Calculated properties

| Formula | Space group | System | Method | Remark | Result |
|---|---|---|---|---|---|
| orthorhombic ordered Hf0.5Zr0.5O2 | Cmmm | Cr substituting for Hf (Cr_Hf) | HSE06 | this method missed its lab check | maximum stable charge state 2 e; lowest thermodynamically stable charge state -2 e |
| an interstitial O2 molecule in amorphous In2O3 | - | mean over sites beside voids | HSE06 (relaxed in HSE06) | a learned potential made the glass; not checked against measurements, and a related check on crystals missed | correlation energy U including structural relaxation 0.21 eV |
| dimerized Si(100)-(2×1) with one terminal Si-F bond per dimer atom | - | etch step (*Si)2(*SiF)Si• + NF3(g) → (*Si)2(*SiF)SiF + NF2(g) (the dangling bond taking F from NF3), lateral cell size: 1.18 nm² | r2SCAN+rVV10 | - | μ⊥(TS) − μ⊥(initial surface) per cell, positive toward the vacuum 0.14 e Å; net charge on the reacting Si atom at the transition state from Hirshfeld population analysis 0.06 e; net charge on the reacting N atom at the transition state from Hirshfeld population analysis 0.22 e; net charge on the reacting F atom at the transition state from Hirshfeld population analysis -0.15 e; Δμ⊥ per cell (outward positive, post-step minus pre-step surface, any gas product gone) -0.12 e Å |
| SiI4* → SiI3* + I* on the Si-terminated tetragonal MoSi2(112) surface | - | - | RPBE//rev-vdW-DF2 | the saddle is mainly another motion than the bond's breaking | transition-state energy referenced to the vapour-phase reactant -0.11 eV |